reaction AlH* → Al* + H* on Al-terminated γ-TiAl(110) by RPBE//rev-vdW-DF2 -> activation energy (Ea) relative to the adsorbed reactant state 1.05 eV
β-Si3N4(0001) with surface group densities of 6.0 nm⁻² for OH and 6.0 nm⁻² for NH, etch step (*N)2(*NH)Si(OH) + HCl(g) → (*N)2(*NH)SiCl + H2O(g) (HCl replacing OH), cell area 1.50 nm² by transition-state theory on HSE06-D3(BJ)//r2SCAN+rVV10 with a CCSD(T) cluster correction (remark: r2SCAN+rVV10 missed its lab check on barriers; a lower path may exist; the surface is metastable, as it has a lower form) -> log10 of the rate of passage through the TS in s⁻¹ per free site from the gas-phase reactant at 1 Torr and 25 °C -28.4, log10 of the rate of passage through the TS in s⁻¹ per free site from the gas-phase reactant at 1 Torr and 250 °C -15.2, log10 of the rate of passage through the TS in s⁻¹ per free site from the gas-phase reactant at 1 Torr and 600 °C -8.0, log10(k/s⁻¹) for barrier crossing from the adsorbed state at 25 °C -22.6, log10(k/s⁻¹) for barrier crossing from the adsorbed state at 250 °C -7.6, log10(k/s⁻¹) for barrier crossing from the adsorbed state at 600 °C 0.4